Simulation summary

| Compound | Symmetry | System | Theory | Remark | Specific surface energy [J m-2] |
|---|---|---|---|---|---|
| NaSnN | P6$_3$mc, hexagonal | (20-21) facet | r2SCAN+rVV10 | may be polar | 1.0 |